Calculated properties

amorphous InGaZnO<sub>4</sub> generated with a cooling rate of 270 K/ps, O atom (bonded to 2 In, 1 Ga and 1 Zn; 2.44 Å from the defect) at interstitial H (charge -1; as H on metal; nearest metals Ga at 1.7 Å, Zn at 1.8 Å, Zn at 2.6 Å, In at 3.0 Å and Ga at 3.1 Å) by LAK on r2SCAN geometries (remark: such values missed their lab check; a learned potential made the glass; usually not the lowest form at this charge) -> ¹⁷O QCC (C_Q) 1.85 MHz